Calculations on triclinic Tb6RhBr10 (P-1) with r2SCAN+rVV10 shifted to the HSE06 gap (remark: 4f levels left out) yield a theoretical onset above band gap of 0.09 eV, an onset of direct absorption at 10 per μm of 1.51 eV, a direct absorption at 589 nm of 13 per μm and an efficiency of an ideal solar cell 0.5 μm thick by direct absorption of 10.4 %. Calculations on KLiPuBr5 (C2/c) with r2SCAN+U yield a sizes of spin moments (with spin-orbit coupling, Pu) of 4.66 μB and a net spin moment (with spin-orbit coupling) of 4.86 μB per formula unit. Calculations on orthorhombic MgPd2Al5 (Immm) with DFT (r2SCAN) yield an interband ε2 (3 eV) of 14 and an interband ε2 (5 eV) of 5.6. Calculations on tetragonal Ba2LaFe2O7 (I4/mmm) with r2SCAN+U yield an electrons per atom (filled shells, Fe 3d) of 5.6, a band centre from the Fermi level (filled shells, Fe 3d) of -6.39 eV, an electrons per atom (filled shells, O 2p) of 5.1 and a band centre from the Fermi level (filled shells, O 2p) of -2.88 eV. Calculations on FePt5 (C2/m) with DFT (r2SCAN) yield a volume of 14.9 Å³ per atom. Calculations on orthorhombic Y3GaN (Cmcm) with DFT (r2SCAN) yield a bulk over shear modulus of 1.48, a longitudinal sound speed of 5.50 km/s, a transverse sound speed of 3.28 km/s, a mean sound speed of 3.63 km/s, a Debye temperature of 389 K and a minimum lattice thermal conductivity of 0.87 W/(m K). With DFT (r2SCAN), we obtain for monoclinic Ag2PdF8 (P2_1/c) a nearest neighbours (Pd–F) of 1.92 Å and a nearest neighbours (Ag–F) of 2.02 Å. With r2SCAN+rVV10, we obtain for orthorhombic Ba2InGaS5 (Cmc2_1) an electron density of states mass of 1.2 m_e, an effective density of conduction states at 300 K of 3.1e+19 per cm³, a distance to the next conduction band of 0.15 eV, a hole mass of 1.4 m_e, a hole density of states mass of 1.6 m_e and an effective density of valence states at 300 K of 5e+19 per cm³. Calculations on Sr2Au3Al4Sn (P-4m2) with DFT (r2SCAN) yield an interband ε2 (3 eV) of 11 and an interband ε2 (5 eV) of 4.7. With DFT (r2SCAN), we obtain for rhombohedral YScAs2 (R-3m) a permittivity at 633 nm (ε1) of 8.8 and a permittivity at 633 nm (ε2) of 12. With hybrid DFT (HSE06), we obtain for monoclinic Na3MnV2Se6 (C2/m) a theoretical band gap of 0.50 eV. Calculations on tetragonal CaMnAgP (P4/nmm) with DFT (r2SCAN) yield a largest spin moment within a sphere of 3.45 μB.